Calculations on the (11-20) surface of lead cadmium tin selenide Pb2CdSnSe4 (R3m, #160) (d_slab = 6.3 Å) with PBEsol yield an electron affinity χ of 4.44 eV.
Calculations on the In4GaAsSb4(1 0 0) surface (I-4m2, #119) (d_slab = 9.0 Å) with r2SCAN yield an electron affinity χ of 3.97 eV.
With r2SCAN, we obtain for the (1 1 0) surface of francium rubidium manganese fluoride FrRbMnF6 (F-43m, #216) (d_slab = 9.4 Å) an electron affinity χ of 4.30 eV.
With PBEsol, we obtain for the (0 1 0) surface of lanthanum yttrium oxide LaYO4 (Cm, #8) (d_slab = 7.9 Å) an electron affinity χ of 1.17 eV.
Calculations on the potassium ditungstate(0 1 0) surface (P21/c, #14) (d_slab = 20.6 Å) with PBEsol yield an electron affinity χ of 3.44 eV.
Calculations on a sheet of magnesium iodide (R-3m, #166) (3-layer) with HISS yield an electron affinity χ of 2.44 eV.
Calculations on the silicon disulfide(1 1 0) surface (Pna21, #33) (d_slab = 13.9 Å) with HSE06 yield an electron affinity χ of 4.88 eV.
Calculations on a sheet of ruthenium diselenide (C2/m, #12) (2-layer) with HSE06+D3(BJ) (remark: doubtful: this k-mesh is coarse for a metal) yield an electron affinity χ of 4.50 eV.
With HSE06+D3, we obtain for a sheet of InSbS (C2/m) (4 layers) an electron affinity χ of 3.64 eV.
Calculations on the cation-ordered orthorhombic zinc titanium nitride(0 1 0) surface (d_slab = 16.2 Å) with PBEsol yield an electron affinity χ of 2.67 eV.
Calculations on a sheet of InSbS4 (P2/m, #10) (3-layer) with r2SCAN-L yield an electron affinity χ of 5.90 eV.
With vdW-DF3-opt2, we obtain for a sheet of ZrPt2S6 (C2/m) (1 layer) an electron affinity χ of 4.99 eV.